Calculated properties

CH₃I; Quantum ESPRESSO (B86bPBE-XDM); crystal lattice energy 45.6 kJ/mol; Vm 45.2 cm³/mol; density ρ 3.14 g/cm^3
AuNi₂Mg₃La₃ [#174]; r2SCAN; mean atomic volume 23.3 Å^3/atom
Bi₃La₂Ba₄ [#69]; PBE; mean atomic volume 42.1 Å^3/atom
LaHo2Ni2 [C2/m]; r2SCAN (remark: 4f moments left out; the magnetic order is undecided); net spin moment 0.05 μ_B/atom
palmierite-type Ba3Nb2O8 [R-3m]; HSE06; calculated direct band gap 6.22 eV
LiBiZrF8 [I-4]; r2SCAN; calculated band-gap energy 6.12 eV
YSeCl [#59]; r²SCAN+rVV10; formation enthalpy -2.41 eV atom⁻¹
K3Cu3Sb2 [R-3m]; r²SCAN+rVV10; net spin moment 0.00 μ_B/atom
NC–Si–Si(CH2)–CH3 dimers at −2% strain; VASP (PBE, half hole); Si 2p binding energy shift of the right atom 0.25 eV
gate stack of 2 nm HfO₂ on 1.6 nm SiO₂ with isolated Zr dopants in the HfO₂ and an interface dipole of +0.3 V; HSE06; Eb 0.000 eV
TcMg₂LiH₆ [#148], spin polarisation off; r2SCAN; calculated band-gap energy 2.83 eV
Cu₄SrAs₂ [#166]; PBE; formation enthalpy -0.35 eV atom⁻¹